Calculated properties

[LDA] BaMg₁₄Ga (space group Amm2, No. 38), point defect Ag_Mg (site 1 of 7), site fraction 1/28: N(E) within ~0.4 eV of EF = 0.454 states/eV per atom
[PBE] YNbO₄ (yttrium niobate) (space group P2₁, No. 4): effective mass of electrons = 2.04 mₑ
[PBEsol] Cd₂HfSiO₆ (space group Cm, No. 8) (remark: doubtful: the cell and its end members may not have kept one structure): enthalpy of mixing ΔH_mix from the Cm end members CdHfO₃ and CdSiO₃ = 29.73 meV atom⁻¹
[r²SCAN+rVV10] PbSb₂Te₄ (space group R3̄m, No. 166), nanosheet, 1-layer: valence band maximum below the vacuum level = 5.24 eV
[HSE06] SnSi7C8 (space group Pm), neutral C vacancy (site 6 of 8), 32-atom cell: calculated HOMO-LUMO gap = 0.062 eV
[rev-vdW-DF2] MoSTe (space group P3m1, No. 156), point defect V_Mo[0] (site 2 of 4), 36-atom host supercell, chemical potentials taken from the elemental phases: ΔEf = 3.77 eV
[PBEsol] La₄SO₃Te₂ (space group C222, No. 21): formation energy per atom = -2.66 eV/atom
[PBE] Nb2W3Mo2 (space group Fmm2), Ta substituting for Mo (site 1 of 2), 12.5% Ta: N(E) within ~0.4 eV of EF = 0.591 states/eV per atom
[PBE+D3(BJ)] AuCu3Sn4 (space group P-3m1), (10-10) surface, 3.7 Å film: calculated bandgap energy = 0.00 eV
[SevenNet-0 (machine-learned potential)] Ga₂PSb(112̄0) surface (space group P3m1, No. 156), 6.1 Å thick: γ_surf = 0.38 J/m2
[PBEsol] CrTaO₄ (chromium tantalate) (space group I4₁md, No. 109), (110) slab, 4.7 Å thick: highest spin moment of any atom = 2.252 μB
[PBE] Co2Ni2GeSi3 (space group Pm): N(E) within ~0.4 eV of EF = 0.358 states/eV per atom
[PBEsol] SnSi₂Ge₃ (space group P3m1, No. 156), point defect V_Ge[0] (next to 1 Si and 3 Sn), 24-atom host supercell, chemical potentials taken from the elemental phases: ΔEf = 1.28 eV
[r2SCAN] RhPt (space group R-3m), neutral Rh-on-Pt antisite, 32-atom cell, Rh-rich: ΔEf = -0.08 eV
[HSE06@PBE] zinc-blende gallium nitride(110) surface (space group F4̄3m, No. 216), 11.2 Å thick: conduction band minimum below the vacuum level = 4.04 eV; vs experiment: GaN (P63mc): electron affinity = 4.1 eV (n-type)
[PET-MAD-S 1.6 (machine-learned potential)] GaAlS₃ (space group Cc, No. 9): formation energy per atom = -1.06 eV/atom
[r2SCAN] alpha-germanium monosulfide (remark: doubtful: it includes the strain energy of another functional's geometry): formation energy per atom = -0.25 eV/atom; vs experiment: formation enthalpy = -69 kJ/mol (298 K)
[GW (G0W0@PBE)] zinc-blende boron phosphide (space group F4̄3m, No. 216): calculated bandgap energy = 1.97 eV; vs experiment: band gap = 2.0 eV (298 K)
[PBE] MnP-type nickel monosilicide(100) surface, 5.1 Å thick: N(E) within ~0.2 eV of EF = 0.739 states/eV per atom
[r2SCAN] InGaSe₂ (space group R3m, No. 160) (remark: doubtful: it includes the strain energy of another functional's geometry): formation energy per atom = -0.65 eV/atom
[rev-vdW-DF2] Sn₂CuO₃ (space group P4/nmm, No. 129): formation energy per atom = -1.15 eV/atom
[PBE] CdHgBr₄ (space group P4̄m2, No. 115), point defect Li_Cd, biaxial ε∥ = +2% on (001), doping level 1/4 (remark: doubtful): total spin magnetic moment of the cell = 0.000 μB, highest spin moment of any atom = 0.000 μB
[HSEsol] ScFeCl6 (space group R3), sheet, 1 layer: highest spin moment of any atom = 4.091 μB
[PET-OMat-S (machine-learned potential)] rutile iridium oxide, point defect V_O[0], supercell size: 24 atoms, chemical potential limit: Ir-rich: ΔEf = 2.24 eV